DFT results

Task: estimate the r²SCAN+rVV10 result for monoclinic P21/c ZrO2 doped with 6.25% Sn on the cation sites (clamped to the polar phase's (001) plane at 0% biaxial strain, in its own lowest orientation, one quasi-random Zr30Sn2O64 cell).
Answer: effective coordination number (ECN) of Sn 6.6, average length of bonds to Sn 2.118 Å, effective coordination number (ECN) of Zr 6.7, average length of bonds to Zr 2.142 Å, effective coordination number (ECN) of O 3.4 and average length of bonds to O 2.140 Å

Q: What does r²SCAN+rVV10 give for monoclinic P21/c Hf0.5Zr0.5O2 doped with 6.25% Sn on the cation sites (clamped to the polar phase's (111) plane at -2% biaxial strain, in its own lowest orientation, one quasi-random Hf15Zr15Sn2O64 cell) (remark: the monoclinic phase is strongly distorted)?
A: The effective coordination number (ECN) of Sn is 5.8, the average length of bonds to Sn is 2.062 Å, the effective coordination number (ECN) of Hf is 6.4, the average length of bonds to Hf is 2.110 Å, the effective coordination number (ECN) of Zr is 6.3 and the average length of bonds to Zr is 2.120 Å.

Q: What does r²SCAN+rVV10 give for a rutile-type TiO2–SnO2 superlattice with (101) interfaces (1 and 3 cation planes in turn, stress-free, space group Pc) (remark: not checked against measurements)?
A: The ECN of Sn is 6, the maximum deviation of tin from its ideal crystallographic position is 0.07 Å and the maximum deviation of oxygen from its ideal crystallographic position is 0.12 Å.